Calculated properties

With r2SCAN+rVV10 with HSE06 band edges, we obtain for the Sr₂TiO₄(001) [I4/mmm]/CuInS₂(110) [I4̄2d] interface, lattice match 2 a VBM of the film relative to the substrate of -2.01 eV and a CBM of the film relative to the substrate of 0.340 eV.

With r2SCAN+rVV10 with HSE06 band edges, we obtain for the CaZn₂As₂(101̄1) [P3̄m1]/Cu₂CdGeS₄(010) [Pmn2₁] interface a VBM of the film relative to the substrate of 1.41 eV and a CBM of the film relative to the substrate of 0.922 eV.

With r2SCAN+rVV10 with HSE06 band edges, we obtain for the VFeSb(110) [F4̄3m]/ZrO₂(100) [P4₂/nmc] interface, lattice match 2 a VBM of the film relative to the substrate of 3.32 eV and a CBM of the film relative to the substrate of -0.927 eV.

Calculations on the MgSe(100) [Fm3̄m]/FeS₂(100) [Pa3̄] interface with r2SCAN+rVV10 with HSE06 band edges yield a VBM of the film relative to the substrate of 0.173 eV and a CBM of the film relative to the substrate of 0.471 eV.

Calculations on the AgIn₅Se₈(001) [P4̄2m]/InGaAs₂(001) [P4̄m2] [zincblende (100)] interface with r2SCAN+rVV10 with HSE06 band edges yield a VBM of the film relative to the substrate of -1.56 eV and a CBM of the film relative to the substrate of -0.939 eV.

Calculations on the BaTiO₃(112̄0) [R3m]/InN(112̄0) [P6₃mc] interface with r2SCAN+rVV10 with HSE06 band edges yield a VBM of the film relative to the substrate of -2.08 eV and a CBM of the film relative to the substrate of 0.902 eV.

Calculations on the La₂SiO₅(010) [P2₁/c]/SrSe(100) [Fm3̄m] interface with r2SCAN+rVV10 with HSE06 band edges yield a VBM of the film relative to the substrate of -2.42 eV and a CBM of the film relative to the substrate of 0.887 eV.

Calculations on Pnma YFeO3(100) on Fm-3m CeO2(110) with r2SCAN+rVV10 with HSE06 band edges yield a VBM of the film relative to the substrate of -0.373 eV and a CBM of the film relative to the substrate of -0.220 eV.

Calculations on the TiNiSn(110) [F4̄3m]/AlGaAs₂(100) [P4̄m2] [zincblende (110)] interface with r2SCAN+rVV10 with HSE06 band edges yield a VBM of the film relative to the substrate of 0.843 eV and a CBM of the film relative to the substrate of -0.312 eV.

Calculations on R-3m KLaTe2(0001) on P21 Te2O5(10-1), fit 3 with r2SCAN+rVV10 with HSE06 band edges yield a VBM of the film relative to the substrate of 2.37 eV and a CBM of the film relative to the substrate of 0.997 eV.

Calculations on R-3m RbHoO2(10-11) on P4mm BaTiO3(110), fit 2 with r2SCAN+rVV10 with HSE06 band edges (remark: 4f levels left out) yield a VBM of the film relative to the substrate of -0.0708 eV and a CBM of the film relative to the substrate of 1.71 eV.

Calculations on P42/nmc Zn3P2(100) on Amm2 BaTiO3(010), fit 2 with r2SCAN+rVV10 with HSE06 band edges yield a VBM of the film relative to the substrate of 3.18 eV and a CBM of the film relative to the substrate of 0.835 eV.

Calculations on Pnnm InS(100) on Fd-3m Si(110), fit 3 with r2SCAN+rVV10 with HSE06 band edges yield a VBM of the film relative to the substrate of -1.40 eV and a CBM of the film relative to the substrate of -0.631 eV.

With r2SCAN+rVV10 with HSE06 band edges, we obtain for the ZnS(110) [F4̄3m]/Bi₂Te₂Se(0001) [R3̄m] interface a VBM of the film relative to the substrate of -1.11 eV and a CBM of the film relative to the substrate of 2.00 eV.

Calculations on the ZrO₂(001) [P4₂/nmc]/CdSe(101̄0) [P6₃mc] interface, lattice match 2 with r2SCAN+rVV10 with HSE06 band edges yield a VBM of the film relative to the substrate of -2.63 eV and a CBM of the film relative to the substrate of 1.60 eV.

With r2SCAN+rVV10 with HSE06 band edges, we obtain for the MgPdF₆(011̄2) [R3̄]/ZnO(101̄0) [P6₃mc] interface a VBM of the film relative to the substrate of -2.75 eV and a CBM of the film relative to the substrate of -1.03 eV.